## isolated Ag atom dissolved in borosilicate glass (B/Si = 4/15), charge 0 e, most stable site in each amorphous cell, cell-averaged
r²SCAN results
remark: this method missed its lab check; the glass is a bond-switching model
dNN of Ag: 3.26 Å